Calculated properties

PbSnGe2 (R3m) | SevenNet-l3i5 (machine-learned potential) | shear modulus (Hill average) 11.46 GPa | Young's modulus (Hill average) 31.85 GPa | elastic constant C11 63.81 GPa | elastic constant C12 39.91 GPa | elastic constant C13 39.71 GPa | elastic constant C33 68.13 GPa
Co3NiCu4 (C2), +0.5% biaxial strain in the (100) plane | EAM (force field) | energy relative to the unstrained cell 0.516 meV/atom | mean in-plane stress, positive in tension 1.427 GPa
Cd2AsBr (R3m), on the lattice of Cd2AsI | PBE+D3(BJ) (remark: without LO-TO splitting) | top optical phonon 202 cm⁻¹
Gd2Au2Pb (P4/mbm) | PBE+U | net moment 2.91 μB per atom
AuAg2Cd (P3m1) | PBE | calculated band gap 0.00 eV
ordered PbMgSe0.5Te1.5 (Pmmm) | PBEsol | volume 28.8 Å³ per atom
HfSnO4 (Cmmm), -1.5% uniaxial strain along [010], other dimensions held | PET-MAD-S 1.6 (machine-learned potential) | lowest optical phonon at the zone centre (negative if imaginary) 106.5 cm⁻¹
ordered Ge0.25Si0.75O2 (C2), +2% biaxial strain in the (001) plane | mBJ | hole mass (harmonic mean over directions) 3.323 m_e
HfTaNb2N4 (Pmm2), -1% biaxial strain in the (001) plane | LDA (remark: doubtful) | energy relative to the unstrained cell 4.645 meV/atom
PtBi2 (P-3m1), started as C2/m | PBEsol (remark: doubtful: it includes the strain energy of another functional's geometry) | energy relative to the Pa-3 structure 38.61 meV/atom
ordered BaZr0.5Ti0.5O3 (Fm-3m), -0.5% uniaxial strain along [111] | r2SCAN | calculated smallest direct gap 2.795 eV
InGa2AlO6 (R3) | MACE-MPA-0+D3(BJ) (machine-learned potential) | shear modulus (Hill average) 88.50 GPa | Young's modulus (Hill average) 230.3 GPa | elastic constant C11 351.2 GPa | elastic constant C12 162.6 GPa | elastic constant C13 112.2 GPa | elastic constant C33 283.6 GPa